We ran rev-vdW-DF2//r²SCAN+rVV10 on acetic acid adsorbed on hydroxylated hexagonal La2O3(0001), with 10.0 OH per nm² (coverage 0.83 per nm², reacted: split into C2H3O2 (on La) and H (on O), 1 O-H bond opened) (remark: not checked against measurements; one of several forms of this termination; the surface is metastable, as it has a lower form; other products may be lower) and found that its adsorption energy with surface reaction, referenced to the gas-phase molecule (exothermic negative) is -1.79 eV.

We ran harmonic transition-state theory on rev-vdW-DF2 on SiHCH3(ads) → SiCH3(ads) + H(ads) on the Ru(0001) surface (remark: this method missed its lab check on barriers; a bond is so stretched that an adsorbate may be little more than its pieces) and found that its log10 of the forward rate coefficient in s⁻¹ at 200 °C is 12.1, its log10 of the forward rate coefficient in s⁻¹ at 300 °C is 12.4 and its log10 of the forward rate coefficient in s⁻¹ at 400 °C is 12.5.

We ran CCSD(T)//PBE0-D3(BJ) on the gas-phase reaction GeH3(OH) → GeH3 + OH (remark: not checked against measurements) and found that its BDE at 298 K is 416.5 kJ/mol.

When the etch step CHF3(g) → CHF2 (on 1 N) + F (on 1 Si), with the surface's N-Si parted (CHF3 breaking its C-F bond) on unpassivated β-Si3N4 (10-10) surface (1.32 nm² cell) is calculated with r²SCAN+rVV10 (remark: charges from the smooth valence density), the total Bader charge of the gas-derived atoms in the adsorbed product state is -0.49 e.

When the O2 interstitial in amorphous InGaZnO4 with a low mass density of 4.75 g cm⁻³ (at a site beside a void where it rests at charge 0 as a triplet O2 molecule, with O bonded to no metal, and O bonded to no metal) is calculated with HISS (remark: a learned potential made the glass; not checked against measurements, and a related check on crystals missed; one site in one model; includes a lasting rearrangement of the glass), the effective U of the defect is 0.60 eV.

We ran rev-vdW-DF2 on atomic oxygen adsorbed on rhodium (111) with CO preadsorbed at 6.0 per nm² (1.01 nm² cell) (remark: this method missed its lab check on clean surfaces) and found that its reaction energy of formation from gaseous H2O and gaseous H2 is 0.53 eV and its shift in adsorption energy vs. the clean surface (positive if weaker) is 0.32 eV.

When a surface Co atom (bonded to H and 7 Si; 0.6 Å below the adsorbate-free surface's top heavy atom) beside reacted H2S (split into SH (on Co and Si) and H (on Co)) on bare CoSi2(111), ending in a Si-Co-Si trilayer (coverage 0.91 per nm²) is calculated with r²SCAN ΔSCF on r²SCAN+rVV10 geometries (remark: its lab check passed, but had no case like this; its calibration, in a metal, may not carry over; other products may be lower), the cobalt 2p3/2 electron binding energy below the Fermi level after calibration against a single experimental peak is 778.54 eV.

When the aqueous conversion of [CeF4(H2O)4] (dodecahedral, singlet) to [CeF4(H2O)2] (octahedral, singlet) (balanced by liquid water) is calculated with ωB97M-V/SMD//B3LYP-D4 with no outer waters (remark: not checked against measurements), the standard Gibbs free energy change at 25 °C is -8.4 kJ/mol.